PBEsol run on SiO₂ (silicon(IV) oxide) (space group P3₁21), trigonal α-quartz lattice, stretched along [101̄1̄], other strains unconstrained (remark: the indices depend on the axes' setting, which may be turned 180° about c from the usual one) finished: true stress at 5% tensile strain = 3.13 GPa
RPBE run on InP (space group F-43m), under a constant hydrostatic pressure of 4 GPa, in tension along [111], other stresses relaxed, stress and strain counted from the hydrostatic state (remark: past the first instability in r2SCAN) finished: true stress at 17.5% tensile strain = 14.0 GPa, true stress at 18.8% tensile strain = 14.1 GPa, true stress at 20% tensile strain = 14.1 GPa, true stress at 21.2% tensile strain = 13.7 GPa, true stress at 22.5% tensile strain = 13.2 GPa
PBEsol run on GaN (gallium mononitride) (space group P6₃mc), ordered Sc-for-Ga substitution (1 per 6 Ga sites), hexagonal wurtzite, P31m-symmetric Ga₅ScN₆ cell with no net charge, stretched along [0001], free of lateral and shear stress finished: true stress at 14.3% tensile strain = 29.3 GPa, true stress at 15% tensile strain = 29.3 GPa, true stress at 15.6% tensile strain = 29.0 GPa, true stress at 16.2% tensile strain = 27.4 GPa, true stress at 17.5% tensile strain = 4.38 GPa
RPBE run on Cu (space group Fm-3m), in tension along [100], other stresses relaxed finished: true stress at 1% tensile strain = 0.69 GPa, true stress at 2.5% tensile strain = 1.88 GPa, true stress at 5% tensile strain = 4.01 GPa, true stress at 7.5% tensile strain = 6.29 GPa
RPBE run on GaAs (gallium monoarsenide) (space group F4̄3m), ordered Si-for-As substitution (1 per 8 As sites), charge-neutral Ga₈As₇Si cell with F4̄3m symmetry, under [111] uniaxial tensile stress, remaining stresses zero finished: true stress at 15% tensile strain = 10.0 GPa, true stress at 17.5% tensile strain = 9.76 GPa
r²SCAN run on NiAl (nickel monoaluminide) (space group Pm3̄m), relaxed [100] tensile loading at a fixed hydrostatic pressure of 4 GPa, with the pressurized crystal as the stress and strain reference (remark: past the first instability in r2SCAN) finished: true stress at 55% tensile strain = 47.8 GPa, true stress at 57.5% tensile strain = 48.6 GPa, true stress at 60% tensile strain = 49.1 GPa, true stress at 62.5% tensile strain = 49.2 GPa, true stress at 65% tensile strain = 48.9 GPa, true stress at 67.5% tensile strain = 48.4 GPa
r²SCAN run on Ge (germanium) (space group Fd3̄m), tensile loading in the [221] direction, uniaxial stress state finished: true stress at 1% tensile strain = 1.43 GPa, true stress at 2.5% tensile strain = 3.46 GPa, true stress at 5% tensile strain = 6.31 GPa, true stress at 7.5% tensile strain = 8.80 GPa, true stress at 10% tensile strain = 10.8 GPa, true stress at 12.5% tensile strain = 12.3 GPa
r²SCAN run on CoSi₂ (cobalt disilicide) (space group Fm3̄m), fluorite phase, relaxed tensile test along [100], constant confining pressure of 8 GPa, σ and ε referenced to the hydrostatically compressed crystal (remark: run without spin, though a magnetic state lies lower at the highest stress; past the first instability in r2SCAN) finished: true stress at 15% tensile strain = 17.6 GPa, true stress at 17.5% tensile strain = 19.7 GPa, true stress at 20% tensile strain = 22.4 GPa, true stress at 22.5% tensile strain = 25.7 GPa, true stress at 25% tensile strain = 28.9 GPa, true stress at 27.5% tensile strain = 32.0 GPa
PBEsol run on WSi₂ (tungsten silicide) (space group I4/mmm), C11b crystal, one-dimensional strain along the normal to (001), laterally clamped (remark: past the first instability in r2SCAN) finished: true stress at 12% tensile strain = 36.2 GPa, true stress at 15% tensile strain = 37.9 GPa, true stress at 18% tensile strain = 38.3 GPa, true stress at 21% tensile strain = 36.9 GPa
r²SCAN run on Ru (elemental ruthenium) (space group P6₃/mmc), tensile loading in the [21̄1̄0] direction, uniaxial stress state finished: true stress at 1% tensile strain = 4.87 GPa, true stress at 2.5% tensile strain = 11.4 GPa, true stress at 5% tensile strain = 20.4 GPa, true stress at 7.5% tensile strain = 26.5 GPa, true stress at 10% tensile strain = 30.1 GPa, true stress at 12.5% tensile strain = 30.9 GPa
PBEsol run on Si (elemental silicon) (space group Fd3̄m), ordered Zn-for-Si substitution (1 per 16 Si sites), charge-neutral Si₁₅Zn cell with F4̄3m symmetry, under [111] uniaxial tensile stress, remaining stresses zero finished: true stress at 1% tensile strain = 1.21 GPa, true stress at 2.5% tensile strain = 2.75 GPa, true stress at 5% tensile strain = 5.37 GPa, true stress at 7.5% tensile strain = 8.52 GPa, true stress at 10% tensile strain = 11.8 GPa, true stress at 12.5% tensile strain = 14.8 GPa
PBEsol run on Au (gold) (space group Fm3̄m), tensile loading in the [100] direction, uniaxial stress state (remark: past the first instability in r2SCAN) finished: true stress at 25% tensile strain = 15.7 GPa, true stress at 27.5% tensile strain = 16.3 GPa, true stress at 30% tensile strain = 16.7 GPa, true stress at 32.5% tensile strain = 16.7 GPa, true stress at 35% tensile strain = 16.4 GPa, true stress at 37.5% tensile strain = 15.9 GPa